Computed values

compound, space group, theory, remark, E_f [eV per atom]
TiMoNi4Ag2, "P-4m2, No. 115", SevenNet-0 (machine-learned potential), -, 0.02
CoPt2Ge4, "C2/m, No. 12", MACE-MPA-0 (machine-learned potential), -, -0.34
LiNaTa2S6, Amm2, DFT-r2SCAN, -, -1.07
HfNbS2Te2, P3m1, SCAN, doubtful: it includes the strain energy of another functional's geometry, -1.02
KAsTe3, "Immm, No. 71", mBEEF, doubtful: it includes the strain energy of another functional's geometry, -0.28
Sn2CdZnSe4, I-42m, vdW-DF2, -, -0.45
Nb3CoNi2Si3, "P3m1, No. 156", MACE-MPA-0 (machine-learned potential), -, -0.21
CsMnCoCl6, "P312, No. 149", DFT-r2SCAN, doubtful: it includes the strain energy of another functional's geometry, -1.32